{"compound": "trigonal SiH", "space_group": "P3̄m1", "system": "-3% biaxial strain in the (0001) plane", "method": "DFT (LDA)", "lowest q = 0 optical phonon frequency ν_opt (minus sign if imaginary) [1/cm]": 404.0}
{"compound": "orthorhombic TaZrTi₂Si₄", "space_group": "Pmmm", "method": "DFT (PBEsol)", "formation energy from the elements [eV per atom]": -0.51}